When ScB12 (Fm-3m) is measured, a = 7.422 Å (UB12 type, X-ray powder diffraction) and the density is 2.836 g/cm³ (cubic, X-ray density). Calculations on cubic ScB12 with DFT (PBEsol) yield a lattice parameter a of 7.370 angstrom, a crystal density of 2.899 g/cm³, a nearest-neighbor distance averaged over all atoms of 1.765 angstrom and a closest atom–atom distance of 1.684 angstrom.
With rev-vdW-DF2, we obtain for Cl substituting for Se (next to 3 Sb) in GeSb2Se4 (R3m) (1 in 16) a lattice parameter a of 4.012 angstrom, a c-axis length of 39.39 angstrom, a mean distance between the dopant and its 3 nearest neighbours of 2.881 angstrom and a relative change in volume per atom of 0.698 %.